DFT results

AlCd2Pt4Zn (space group Fmm2) was studied in vdW-DF3-opt1 (remark: doubtful: it includes the strain energy of another functional's geometry), where its formation energy referenced to the I4/mmm phases of Pt4Zn3Al and Pt4Cd3Al equals 47.89 meV per atom.